Cu₂Ge in P4/nmm, (001) facet, 11.9 Å film; r2SCAN+SOC; γ_surf: 0.93 J m-2
Al₃Rh₄Ti in P4/mmm, neutral Rh vacancy defect, 32-atom cell; r2SCAN; avg. 1NN radial relaxation around the defect (+ outward, − inward): -0.088 angstrom; largest displacement magnitude among host-lattice atoms: 0.114 angstrom
In4Ga4As3Sb5 in Cm, Se substituting for Sb (site 1 of 4), 10% Se; HSE06; theoretical E_gap (HOMO-LUMO): 0.000 eV
As₂PSbY₄ in Cmmm; r2SCAN; electronic DOS in a window of about ±0.4 eV centered on the Fermi energy: 0.107 states/eV per atom; E_mix (ref. Y₄As₃Sb and Y₄P₃Sb, both Cmmm): -7.832 meV atom⁻¹
Al₂Cd₉O₂₄Zn₁₃ in Cm, close pair; r2SCAN (remark: doubtful: the reference from which the result counts may be unsound); pair interaction energy (negative = attractive): 0.852 eV
Ca₃Li₄N₆Si₂ in C2/m; DSH; theoretical widest band gap in the vicinity of the Fermi level: 4.384 eV; theoretical E_gap (HOMO-LUMO): 4.384 eV
FrYPo2 in P63/mmc, neutral Po vacancy, 32-atom cell; PBEsol (remark: doubtful: the moment doesn't fit the electron count, so bands are partly filled on this k-mesh); total spin moment per cell: 1.091 μ_B; maximum local spin moment: 0.096 μ_B
MoTa in I4/mmm; EAM (force field); cell volume per atom: 16.7 Å^3/atom
STe₂Zn₃ in C222, Cd on the Zn site (next to 4 Te), 1 in 12; HSE06 (remark: doubtful: it includes the strain energy of another functional's geometry); substitution energy E_sub: 0.24 eV
NiPdSrZn in R3m, (112̄0) facet, 4.3 Å film; r2SCAN; work function Φ: 3.74 eV
CdPSe2S in C2/m; r2SCAN+D3(BJ)-ATM; m_e*: 0.25 m_0
MoS₁₀Sn₄ in C2/m; LDA (remark: doubtful: it includes the strain energy of another functional's geometry); formation energy from the elements: -0.48 eV per atom